Calculated properties

Calculations on BiAl(BO3)2 (space group C2) with the Bethe-Salpeter equation (on r²SCAN's bands) yield a binding energy of the lowest singlet exciton by the Bethe-Salpeter equation of 1.527 eV, a height of the first bright exciton above the lowest singlet of 0.000 meV, a separation of the lowest singlet from the first that isn't dark of 0.000 meV, a total oscillator strength of the first bright exciton of 1.81 per nm³, a best-polarised oscillator strength of the first bright exciton of 5.4 per nm³ and a height of the lowest singlet exciton above the lowest triplet of 719.7 meV.

Calculations on K2(NO2)(NO3) (space group P1) (gap: G0W0) with the Bethe-Salpeter equation (on r²SCAN's bands) yield a binding energy of the lowest singlet exciton by the Bethe-Salpeter equation of 4.424 eV, a separation of the lowest singlet from the first that isn't dark of 0.000 meV and a height of the lowest singlet exciton above the lowest triplet of 1088.9 meV.

With the Bethe-Salpeter equation (on r²SCAN's bands), we obtain for Hf3GeO8 (space group I-42m) (gap: HSE06) a binding energy of the lowest singlet exciton by the Bethe-Salpeter equation of 0.781 eV, a height of the first bright exciton above the lowest singlet of 191 meV, a separation of the lowest singlet from the first that isn't dark of 0.000 meV, a total oscillator strength of the first bright exciton of 1.44 per nm³, a best-polarised oscillator strength of the first bright exciton of 4.3 per nm³ and a height of the lowest singlet exciton above the lowest triplet of 49.8 meV.

Calculations on wolframite-type MgWO4 (space group P2/c) with the Bethe-Salpeter equation (on r²SCAN's bands) yield a binding energy of the lowest singlet exciton by the Bethe-Salpeter equation of 1.243 eV, a height of the first bright exciton above the lowest singlet of 130 meV, a separation of the lowest singlet from the first that isn't dark of 130 meV, a total oscillator strength of the first bright exciton of 1.34 per nm³, a best-polarised oscillator strength of the first bright exciton of 4.0 per nm³ and a height of the lowest singlet exciton above the lowest triplet of 296.4 meV.

Calculations on LiNO2·H2O (space group P2_1/c) with the Bethe-Salpeter equation (on r²SCAN's bands) yield a binding energy of the lowest singlet exciton by the Bethe-Salpeter equation of 4.366 eV, a separation of the lowest singlet from the first that isn't dark of 3 meV and a height of the lowest singlet exciton above the lowest triplet of 1022.0 meV.

Calculations on YVO4 (space group I41/amd) (gap: G0W0) with the Bethe-Salpeter equation (on r²SCAN's bands) yield a binding energy of the lowest singlet exciton by the Bethe-Salpeter equation of 1.254 eV, a height of the first bright exciton above the lowest singlet of 285 meV, a separation of the lowest singlet from the first that isn't dark of 267 meV, a total oscillator strength of the first bright exciton of 1.08 per nm³, a best-polarised oscillator strength of the first bright exciton of 3.2 per nm³ and a height of the lowest singlet exciton above the lowest triplet of 421.2 meV.

With the Bethe-Salpeter equation (on r²SCAN's bands), we obtain for KNaGeO3 (space group Pna21) a binding energy of the lowest singlet exciton by the Bethe-Salpeter equation of 0.971 eV, a height of the first bright exciton above the lowest singlet of 0.000 meV, a separation of the lowest singlet from the first that isn't dark of 0.000 meV, a total oscillator strength of the first bright exciton of 0.27 per nm³, a best-polarised oscillator strength of the first bright exciton of 0.8 per nm³ and a height of the lowest singlet exciton above the lowest triplet of 305.6 meV.

Calculations on K2SnO3 (space group Pnma) with the Bethe-Salpeter equation (on r²SCAN's bands) yield a binding energy of the lowest singlet exciton by the Bethe-Salpeter equation of 0.852 eV, a height of the first bright exciton above the lowest singlet of 0.000 meV, a separation of the lowest singlet from the first that isn't dark of 0.000 meV, a total oscillator strength of the first bright exciton of 0.45 per nm³, a best-polarised oscillator strength of the first bright exciton of 1.4 per nm³ and a height of the lowest singlet exciton above the lowest triplet of 210.2 meV.

Calculations on orthorhombic CaTiO3 (space group Pnma) (gap: G0W0) with the Bethe-Salpeter equation (on r²SCAN's bands) yield a binding energy of the lowest singlet exciton by the Bethe-Salpeter equation of 0.448 eV, a height of the first bright exciton above the lowest singlet of 161 meV, a separation of the lowest singlet from the first that isn't dark of 161 meV, a total oscillator strength of the first bright exciton of 0.44 per nm³, a best-polarised oscillator strength of the first bright exciton of 1.3 per nm³ and a height of the lowest singlet exciton above the lowest triplet of 30.5 meV.

With the Bethe-Salpeter equation (on r²SCAN's bands), we obtain for MgAl2SiN4 (space group Pmn2_1) a binding energy of the lowest singlet exciton by the Bethe-Salpeter equation of 0.245 eV, a height of the first bright exciton above the lowest singlet of 0.000 meV, a separation of the lowest singlet from the first that isn't dark of 0.000 meV, a total oscillator strength of the first bright exciton of 1.03 per nm³, a best-polarised oscillator strength of the first bright exciton of 3.1 per nm³ and a height of the lowest singlet exciton above the lowest triplet of 31.9 meV.

Calculations on Cs2HgIBr3 (space group P21/m) with the Bethe-Salpeter equation (on r²SCAN's bands) yield a binding energy of the lowest singlet exciton by the Bethe-Salpeter equation of 1.049 eV, a height of the first bright exciton above the lowest singlet of 0.000 meV, a separation of the lowest singlet from the first that isn't dark of 0.000 meV, a total oscillator strength of the first bright exciton of 0.18 per nm³, a best-polarised oscillator strength of the first bright exciton of 0.5 per nm³ and a height of the lowest singlet exciton above the lowest triplet of 469.5 meV.

Calculations on Li2MgZrO4 (space group I-4m2) (gap: HSE06) with the Bethe-Salpeter equation (on r²SCAN's bands) yield a binding energy of the lowest singlet exciton by the Bethe-Salpeter equation of 0.599 eV, a height of the first bright exciton above the lowest singlet of 432 meV, a separation of the lowest singlet from the first that isn't dark of 432 meV and a height of the lowest singlet exciton above the lowest triplet of 10.1 meV.

With the Bethe-Salpeter equation (on r²SCAN's bands), we obtain for BaY2S4 (space group Pnma) a binding energy of the lowest singlet exciton by the Bethe-Salpeter equation of 0.183 eV, a separation of the lowest singlet from the first that isn't dark of 183 meV and a height of the lowest singlet exciton above the lowest triplet of 4.9 meV.

With the Bethe-Salpeter equation (on r²SCAN's bands), we obtain for Sr3Al2O6 (space group I4/mmm) (gap: HSE06) a binding energy of the lowest singlet exciton by the Bethe-Salpeter equation of 0.824 eV, a separation of the lowest singlet from the first that isn't dark of 675 meV and a height of the lowest singlet exciton above the lowest triplet of 22.4 meV.